Relaxed structures from a DFT study of the aqueous cleavage of the Sn-O bond of SnF3-OSi(OH)3 (a cluster model of a silicate of Sn) by OH⁻; 3 further explicit waters, hydrolysis

They can include metastable forms and fragments. Learned potentials proposed many of the starting structures.

The reactants' complex (3 F, 10 H, 8 O, 1 Si and 1 Sn atoms, charge -1, singlet), relaxed in B3LYP-D4 in a continuum of water:
23
pbc="F F F"
O -2.432 -2.617 -0.506
Si -0.974 -1.859 -0.613
O 0.208 -3.005 -0.519
O -1.033 -1.183 -2.103
O -0.752 -0.745 0.534
Sn 0.772 -0.088 1.683
F 1.777 -1.825 1.348
F -0.014 -0.848 3.36
F 2.386 0.536 2.7
O -1.216 2.752 -0.407
O 0.236 1.235 -2.034
O -0.117 1.726 1.812
O 1.875 0.6 -0.103
H -2.551 -3.248 0.22
H 0.915 -2.78 0.124
H -0.576 -0.312 -2.196
H -2.155 2.513 -0.392
H 0.571 1.725 -2.801
H -0.36 1.861 -1.527
H -0.84 2.389 0.443
H 0.435 2.36 2.296
H 2.541 -0.034 -0.419
H 1.304 0.848 -0.901

The products' complex (3 F, 10 H, 8 O, 1 Si and 1 Sn atoms, charge -1, singlet), relaxed in B3LYP-D4 in a continuum of water:
23
pbc="F F F"
O -0.851 -0.086 2.393
Si -2.003 -0.804 1.503
O -3.37 -1.005 2.372
O -2.233 0.209 0.203
O -1.611 -2.295 0.984
Sn 1.745 -0.519 -0.763
F 1.916 -0.803 -2.742
F 2.799 1.205 -1.005
F 3.464 -1.517 -0.477
O 0.535 -2.14 -0.557
O 0.976 3.168 -1.262
O 1.496 -0.103 1.215
O -0.014 0.697 -1.289
H 0.066 -0.049 1.978
H -3.773 -0.235 2.801
H -2.919 -0.033 -0.44
H 0.379 -2.568 -1.414
H 1.829 2.686 -1.204
H 0.99 3.609 -2.125
H 0.183 1.677 -1.299
H 2.03 0.663 1.478
H -0.829 0.557 -0.737
H -0.805 -2.313 0.386
